First-principles data

formula; space group; case; functional; remark; result
Al3MoTi4; Cm; Si incorporated on the Al sublattice (next to 4 Al, 2 Mo and 6 Ti), 1 in 15; OFR2; -; density of states within about 0.4 eV of the Fermi energy 0.821 states/eV per atom
Ti2IrGe2; C2/m; As substituting for Ge (4-fold site), 1 in 12; optB88-vdW; -; density of states within about 0.4 eV of the Fermi energy 0.651 states/eV per atom
GeSeTe; Pmm2; 2D sheet, 3 layers; rVV10; -; computed band gap 0.00 eV
Y5Pd4In; P4/mmm; (110) surface, 7.4 Å film; HSE06 hybrid DFT; doubtful: it includes the strain energy of another functional's geometry; γ_surf 1.07 J/m²
NiAg2Cu4; I4mm; (100) surface, 6.9 Å film; r2SCAN+rVV10; -; density of states within about 0.2 eV of the Fermi energy 0.429 states/eV per atom
Bi3PS3; P21/m; -; N12-SX; -; "computed largest spacing between adjacent energy levels near the Fermi level 1.107 eV; computed energy of the lowest unoccupied state relative to the highest occupied state 1.107 eV"
CTAS (Al3Ca3O14Si2Ta); -; Cd incorporated on the Al sublattice, 1 in 9; r2SCAN meta-GGA; doubtful: the cell isn't fully relaxed; "total magnetization of the cell 1 μ_B; largest local spin magnetic moment μ_spin 0.233 μ_B"
Y3InN2; P63/mmc; Bi substituting for Y (3-fold site), 1 in 18; HSE06 hybrid DFT; -; density of states within about 0.4 eV of the Fermi energy 0.245 states/eV per atom
CuPd8 (110); I4/mmm; 11.5 Å film; r2SCAN+SOC; -; density of states within about 0.2 eV of the Fermi energy 1.508 states/eV per atom
Au4Mg6Sr; P-6m2; neutral Mg vacancy (11-fold site), 33-atom cell; DFT (PBEsol); -; density of states within about 0.4 eV of the Fermi energy 0.420 states/eV per atom
PdNiSb; F-43m; (110) surface, 10.4 Å film; WC; -; computed band gap 0.00 eV
F2OSb2Sr2Zr2 (100); I4/mmm; 4.3 Å film; SevenNet-0 (machine-learned potential); -; γ_surf 0.58 J/m²